GGA-PBE run on B27 YCu finished: near-Fermi-level density of states (DOS, window half-width ≈ 0.2 eV) = 0.679 states/eV per atom
r²SCAN run on CoCuSi2 (space group Pmn21) finished: near-Fermi-level density of states (DOS, window half-width ≈ 0.2 eV) = 0.376 states/eV per atom
GGA-PBEsol run on TaNb2CN2 (space group Immm), +0.5% uniaxial strain along [010] finished: near-Fermi-level density of states (DOS, window half-width ≈ 0.2 eV) = 0.428 states/eV per atom, strain-induced change in total energy = 0.553 meV/atom, uniaxial stress (+ tensile, − compressive) = 3.507 GPa
GGA-PBEsol run on D0a NbNi3, +1.5% biaxial strain in the (001) plane finished: near-Fermi-level density of states (DOS, window half-width ≈ 0.2 eV) = 0.666 states/eV per atom, strain-induced change in total energy = 5.936 meV/atom, average in-plane stress (tensile positive) = 5.463 GPa
GGA-PBEsol run on D019 WCo3 (space group P63/mmc) finished: near-Fermi-level density of states (DOS, window half-width ≈ 0.2 eV) = 0.741 states/eV per atom, spin polarization P close to the Fermi level = -9.80 %, highest spin magnetic moment among all atomic sites = 0.308 Bohr magnetons
PW91 run on TaNbVN3 (space group P3m1), +2% uniaxial strain along [1-100], other dimensions held finished: near-Fermi-level density of states (DOS, window half-width ≈ 0.2 eV) = 0.121 states/eV per atom
LDA run on RhFe (space group Cmmm) finished: near-Fermi-level density of states (DOS, window half-width ≈ 0.2 eV) = 1.393 states/eV per atom, average Fermi velocity = 3.598 10⁵ m/s, spin polarization P close to the Fermi level = -18.98 %, highest spin magnetic moment among all atomic sites = 2.522 Bohr magnetons [experiment: RhFe (CsCl type, Pm-3m): ordered moment 3.3 μB (for Fe, antiferromagnetic phase, neutron diffraction)]
GGA-PBE run on WS2, 2D form finished: near-Fermi-level density of states (DOS, window half-width ≈ 0.2 eV) = 0.268 states/eV per atom
GGA-PBEsol run on hexagonal WC finished: near-Fermi-level density of states (DOS, window half-width ≈ 0.2 eV) = 0.147 states/eV per atom
LDA run on Ag3Cu3Al2 (space group R-3m) finished: near-Fermi-level density of states (DOS, window half-width ≈ 0.2 eV) = 0.268 states/eV per atom
LDA run on hcp Cu, -1% biaxial strain in the (0001) plane finished: near-Fermi-level density of states (DOS, window half-width ≈ 0.2 eV) = 0.312 states/eV per atom, average Fermi velocity = 10.31 10⁵ m/s, strain-induced change in total energy = 2.522 meV/atom, average in-plane stress (tensile positive) = -3.881 GPa
LDA run on CoNi2Ge6 (space group I4/mmm), +1% biaxial strain in the (001) plane finished: near-Fermi-level density of states (DOS, window half-width ≈ 0.2 eV) = 0.348 states/eV per atom, strain-induced change in total energy = 1.548 meV/atom, average in-plane stress (tensile positive) = 1.662 GPa
r²SCAN run on orthorhombic NiGe (space group Pnma), +3% biaxial strain in the (001) plane, other dimensions held finished: near-Fermi-level density of states (DOS, window half-width ≈ 0.2 eV) = 0.287 states/eV per atom
r²SCAN run on L12 LaTl3 (space group Pm-3m) (remark: doubtful) finished: near-Fermi-level density of states (DOS, window half-width ≈ 0.2 eV) = 0.470 states/eV per atom, average Fermi velocity = 6.302 10⁵ m/s
LDA (VWN) run on NbReS3Te (space group P3m1) finished: near-Fermi-level density of states (DOS, window half-width ≈ 0.2 eV) = 0.617 states/eV per atom
rev-vdW-DF2 run on LaCoO2S (space group Pmm2) finished: near-Fermi-level density of states (DOS, window half-width ≈ 0.2 eV) = 0.609 states/eV per atom, spin polarization P close to the Fermi level = -9.91 %, highest spin magnetic moment among all atomic sites = 0.164 Bohr magnetons
GGA-PBEsol run on LiMgF2 (space group P4/mmm), at 10 GPa finished: near-Fermi-level density of states (DOS, window half-width ≈ 0.2 eV) = 0.208 states/eV per atom, average Fermi velocity = 4.529 10⁵ m/s, shear modulus (VRH average) = 23.99 GPa, Young's modulus (Voigt–Reuss–Hill average) = 65.94 GPa, c11 = 217.9 GPa, c12 = 77.54 GPa
LDA run on Tl2OsBr6 (space group Fm-3m) finished: near-Fermi-level density of states (DOS, window half-width ≈ 0.2 eV) = 0.649 states/eV per atom, spin polarization P close to the Fermi level = -36.47 %, highest spin magnetic moment among all atomic sites = 1.163 Bohr magnetons
GGA-PBE run on RuSi2 (space group Fm-3m) finished: near-Fermi-level density of states (DOS, window half-width ≈ 0.2 eV) = 0.765 states/eV per atom, average Fermi velocity = 5.575 10⁵ m/s
GGA-PBE run on VCl3, 2D form, -1.2% biaxial strain in its plane finished: near-Fermi-level density of states (DOS, window half-width ≈ 0.2 eV) = 0.999 states/eV per atom, spin polarization P close to the Fermi level = 100 %, highest spin magnetic moment among all atomic sites = 1.901 Bohr magnetons, strain-induced change in total energy = 2.533 meV/atom, average in-plane stress (tensile positive) = -0.300 N/m
LDA+U run on Pb2CuZnO4 (space group P4/mmm) finished: near-Fermi-level density of states (DOS, window half-width ≈ 0.2 eV) = 0.103 states/eV per atom
GGA-PBEsol run on Co2P (space group Fm-3m), +2.25% biaxial strain in the (001) plane finished: near-Fermi-level density of states (DOS, window half-width ≈ 0.2 eV) = 0.560 states/eV per atom, average Fermi velocity = 4.594 10⁵ m/s, strain-induced change in total energy = 17.41 meV/atom, average in-plane stress (tensile positive) = 10.82 GPa
LDA run on MoVSeTe3 (space group P3m1) finished: near-Fermi-level density of states (DOS, window half-width ≈ 0.2 eV) = 0.397 states/eV per atom, spin polarization P close to the Fermi level = -35.67 %, highest spin magnetic moment among all atomic sites = 0.697 Bohr magnetons
GGA-PBE run on La3Ga (space group Pm-3m) finished: near-Fermi-level density of states (DOS, window half-width ≈ 0.2 eV) = 1.355 states/eV per atom, average Fermi velocity = 3.087 10⁵ m/s
GGA-PBEsol run on MoVSSe3 (space group P3m1), +2% biaxial strain in the (0001) plane finished: near-Fermi-level density of states (DOS, window half-width ≈ 0.2 eV) = 0.368 states/eV per atom, spin polarization P close to the Fermi level = -47.35 %, highest spin magnetic moment among all atomic sites = 0.625 Bohr magnetons
GGA-PBE run on Ta2AsP (space group Imm2), +0.75% uniaxial strain along [100] (remark: doubtful) finished: near-Fermi-level density of states (DOS, window half-width ≈ 0.2 eV) = 0.138 states/eV per atom
rev-vdW-DF2 run on TiNb (space group Cmmm) finished: near-Fermi-level density of states (DOS, window half-width ≈ 0.2 eV) = 1.619 states/eV per atom, average Fermi velocity = 3.883 10⁵ m/s
LDA run on Mn2PtNi (space group Pmmm), +1.5% biaxial strain in the (001) plane, other dimensions held (remark: doubtful) finished: near-Fermi-level density of states (DOS, window half-width ≈ 0.2 eV) = 1.350 states/eV per atom, average Fermi velocity = 2.110 10⁵ m/s, strain-induced change in total energy = 10.14 meV/atom, average in-plane stress (tensile positive) = 9.410 GPa
rev-vdW-DF2 run on omega-Ti (remark: doubtful: the average over energy may be far from the value at the Fermi level itself, and can even change the other way) finished: near-Fermi-level density of states (DOS, window half-width ≈ 0.2 eV) = 0.994 states/eV per atom
GGA-PBE run on TiW5 (space group Cmmm), at 3 GPa finished: near-Fermi-level density of states (DOS, window half-width ≈ 0.2 eV) = 0.654 states/eV per atom
LDA run on Ru3Al (space group Fm-3m), on the lattice of Cu3Al finished: near-Fermi-level density of states (DOS, window half-width ≈ 0.2 eV) = 0.968 states/eV per atom, average Fermi velocity = 2.145 10⁵ m/s, shear modulus (VRH average) = 67.65 GPa, Young's modulus (Voigt–Reuss–Hill average) = 194.2 GPa, c11 = 520.5 GPa, c12 = 493.1 GPa
GGA-PBE run on Ti2CN (space group R-3m) finished: near-Fermi-level density of states (DOS, window half-width ≈ 0.2 eV) = 0.346 states/eV per atom